Computed values

* H-Ge(111) surface with each top Ge atom singly terminated, etch step (*Ge)3GeH + HF(g) + NH3(g) → (*Ge)3GeF + H2(g) + NH3(g) (HF replacing H, with NH3 as the proton's relay), 1.25 nm² cell: HSE06-D3(BJ)//r2SCAN+rVV10 (remark: its k-points omit Γ, so the gap may be too wide) calculated HOMO–LUMO gap of the thin slab before the step, including surface states 1.82 eV, slab HOMO energy vs. vacuum before the reaction step -4.87 eV, pre-reaction lowest unoccupied energy level of the slab with respect to vacuum -3.05 eV, calculated HOMO–LUMO gap of the thin slab at the transition state, including surface states 1.78 eV, calculated post-step slab gap (thin slab, incl. surface states, free of gaseous products) 1.81 eV, highest occupied orbital energy ε<sub>HOMO</sub> of the slab relative to E<sub>vac</sub> (post-step, any volatile product removed) -5.17 eV
* gas-phase dissociative electron attachment e⁻ + CF3C≡CH → CF3CC + H⁻, parent molecule: 3,3,3-trifluoropropyne: B2GP-PLYP-D3(BJ)//ωB97X-D3(BJ) (remark: not checked against measurements) thermochemical onset at 0 K 5.31 eV
* reaction [CeF3(H2O)5]⁺ + F⁻ ⇌ [CeF4(H2O)4] + H2O in aqueous solution: LC-ωPBE-D3(BJ)/SMD//B3LYP-D4 with no outer waters (remark: the same calculation in ωB97M-V/SMD missed its lab check; the method's mean absolute error on like measurements is 8.8 log units) log stability constant (log₁₀ K) at 25 °C 17.6
* freestanding (001)-oriented HfO<sub>2</sub> thin film 3 cation layers thick, cut from the ferroelectric orthorhombic Pca2_1 phase, polar axis c, 1×2 cell, with 1 × (O²⁻ added on the positive face and O²⁻ taken off on the negative face) per 52 Å² cell: r2SCAN+rVV10 (remark: not checked against measurements; it may have no barrier to the lower form; only metastable) cation Bader charge averaged over cation layer 1 (layer 1 at the positive polar face) 2.56 e, cation Bader charge averaged over cation layer 2 (layer 1 at the positive polar face) 2.64 e, cation Bader charge averaged over cation layer 3 (layer 1 at the positive polar face) 2.58 e
* bare Ru(0001) surface, dicarbonyl(cyclopentadienyl)(ethyl)ruthenium adsorbed on a full inhibitor layer of (dimethylamino)trimethylsilane (bound by SiMe3(NMe2) → SiC5H14N* + ½ H2; 1.9 per nm²), 1.57 nm² cell: transition-state theory on r2SCAN+rVV10 (remark: not checked against measurements; with estimated vibrations) log10 of the molecular desorption rate constant in s⁻¹ at 150 °C 12.4
* GaN in the flat-layer P6_3/mmc-type hexagonal structure (planarity imposed), with Ca on 8.33% and Ti on 8.33% of cation sites, stress-free, one quasi-random Ga40Ca4Ti4N48 cell: r2SCAN+rVV10 (remark: not checked against measurements) unit-cell parameter a 3.381 Å, c lattice parameter 4.618 Å
* nitrogen substituted on the oxygen site at the 180° domain wall on (100) in ferroelectric Pca2_1 Hf<sub>0.5</sub>Zr<sub>0.5</sub>O<sub>2</sub>, with the tetragonal pattern kept and the polar layers in register, cations ordered in planes that alternate along c, charge -1, defect at (0.25, 0.25, 0.25) of the non-polar parent's cell, 4-fold O site, one defect per 51 Å² of wall, wall moving with oxygen staying in its cation tetrahedron: PBEsol on r2SCAN+rVV10 geometries (remark: not checked against measurements; depends on the cell's width) E<sub>b</sub> of the pristine domain wall (same wall area) 0.294 eV
* t-phase ZrO<sub>2</sub> (P42/nmc) with 12.5% Y (cation-site basis) and 3.12% compensating O vacancies (O-site basis), stress-free, one quasi-random Zr28Y4O62 cell: HSE (remark: the same calculation in r2SCAN+rVV10 missed its lab check) mean static dielectric constant at fixed strain 33.8, smallest eigenvalue of the static ε<sub>r</sub> tensor at zero strain change 30.4, middle principal static relative permittivity at fixed strain 33.8, largest principal static relative permittivity ε^S 37.4
* pristine Mo(110), C atom (in C10H14CuO4; bonded to O and 2 C, and to Mo of the surface; one of 2 alike) of the adsorbed product of the step Cu(acac)2 → Cu(acac)* + acac*, coverage 0.89 per nm²: r2SCAN+rVV10 (remark: the product may have lower forms) d_C-O 1.37 Å, minimum C–C bond length 1.46 Å, max. C-C bond distance 1.51 Å, adsorbate–surface C–Mo bond length 2.53 Å, Δz above the uppermost heavy atom of the adsorbate-free surface 2.1 Å
* amorphous indium-zinc oxide (2:1 In:Zn), O atom (of a hydroxyl; neighbours In at 2.19 Å (which has 5 O), In at 2.25 Å (6 O), In at 2.42 Å (6 O); H at 0.979 Å; 0.98 Å from the defect) at an O vacancy holding two H (charge +2; as one H on metal and a hydroxyl; the missing O was bonded to 4 In; nearest metals In at 2.1 Å, In at 2.2 Å, In at 2.7 Å, In at 3.1 Å and In at 3.5 Å): LAK ΔSCF on r2SCAN geometries (remark: a learned potential made the glass; without the cell's charged background, about 0.2 eV higher per unit of positive charge) O 1s core-level shift (CLS) from the mean O binding energy in the pristine film 1.61 eV
* OH-terminated amorphous SiO<sub>2</sub> (4.1 OH nm⁻²), band of the bend of CH bonded to two C and Hf (mixed with the C-C stretch of CH bonded to two C and Hf; the 3rd highest in wavenumber of 6 such; 2 modes per cell) at the reacting site after the step O-H* + O-Hf(C5H5)(NMe2)2* → (O)2Hf(C5H5)(NMe2)* + HNMe2 (earlier: HfCp(NMe2)3 binds at O-H and loses NMe2 as HNMe2), 1.5 nm² cell: r2SCAN+rVV10 (remark: one small patch, and a learned potential made the glass; the product may have lower forms) relative contribution of the named vibration to the band 76 %
* bare NiSi (010) substrate (Pnma axes, b < a, c), F atom (in C4F6, which has no bond to the surface; bonded to C; F-C 1.30 Å; one of 2 alike) of reacted octafluorocyclobutane (split into C4F6 (with no bond to the surface) and 2 × F (on Si)), coverage 0.89 per nm²: r2SCAN ΔSCF on r2SCAN+rVV10 geometries (remark: not checked against measurements; the thin slab distorts; the surface is metastable, as it has a lower form; other products may be lower) initial-state term of ΔE<sub>B</sub>(F 1s) relative to F attached to C in C<sub>4</sub>F<sub>8</sub> gas, after adding the work function Φ of the adsorbate-free surface 0.40 eV
* SiCl<sub>2</sub>F* → SiClF* + Cl* on the Si-terminated Mo<sub>3</sub>Si(110) surface: r2SCAN+rVV10//rev-vdW-DF2 (remark: the same calculation in rev-vdW-DF2 missed its lab check) activation barrier relative to the adsorbed reactant 0.45 eV
* NiAl(110) + 8.7 S/nm² (adsorbed on the bare surface), 0.92 nm² cell: r2SCAN+rVV10 (remark: a rebuilt layer, which a real surface needn't reach; this method missed its lab check on level shifts) work function (WF) 5.57 eV, work function shift with respect to the unmodified surface 0.70 eV
* reduced-density amorphous InGaZnO<sub>4</sub> (ρ = 4.75 g cm⁻³), Zn atom (bonded to 3 O at 1.83 to 2.01 Å), defect-free, quenched sample 2: r2SCAN with semicore states (remark: such values missed their lab check; a learned potential made the glass) ⁶⁷Zn quadrupole coupling C_Q (eQV_zz/h) 53.7 MHz
* Ruddlesden-Popper form of Sr<sub>3</sub>Hf<sub>2</sub>O<sub>7</sub>, (001) film at +2% biaxial strain, space group Cmc21, the ideal Ruddlesden-Popper cell's axes a ≤ b: DFT-LDA (remark: the same calculation in PBEsol on the r2SCAN+rVV10 structure missed its lab check) ε<sub>∞</sub> along a 4.23, clamped-ion permittivity along the b axis 4.23, high-frequency dielectric constant along c 4.18